TaMo, (001) slab, about 11 Å thick ({110} on the underlying cubic axes), with W for the outermost Ta
functional: HLE17
calculated energy band gap: 0.00 eV

AgCd$_{2}$GaSe$_{4}$ (space group Cm), (010) surface plane, 8.4 Å film
functional: HSE03
ionization energy: 5.99 eV

CuAg$_{3}$Cd$_{2}$Si$_{2}$Te$_{8}$ (space group C2)
functional: WC
remark: doubtful: it includes the strain energy of another functional's geometry
E$_{form}$: -0.04 eV atom⁻¹

GaBN$_{2}$ (space group P3m1), (11$\bar{2}$0) surface plane, 5.7 Å film
functional: AM05
remark: doubtful: it includes the strain energy of another functional's geometry
E$_{surf}$: 0.52 J m-2

WAl$_{12}$ (space group Im$\bar{3}$), substitutional Pb on the W site, 1 in 4
functional: r2SCAN
cell parameter a: 7.600 Å
doped-site bond distance d$_{avg}$, averaged over the 12 nearest neighbours: 2.965 Å
ΔV$_{atom}$/V$_{atom}$: 2.444 %

TlMnSbI$_{6}$ (space group P312), (11$\bar{2}$0) surface plane, 7.5 Å film
functional: HISS
magnetic moment per atom: 0.56 μB/atom

CaLaBi$_{6}$ (space group P4/mmm), substitutional Si on the Bi site (next to 8 Bi and 4 Ca), 1 in 24
functional: LDA
DOS near E$_{F}$ (about ±0.4 eV): 0.582 states/eV per atom

La$_{4}$Rh (space group I4$_{1}$/amd), neutral Rh-site vacancy, 30-atom cell, Rh-rich
functional: MACE-MPA-0 (machine-learned potential)
energy of formation: 2.21 eV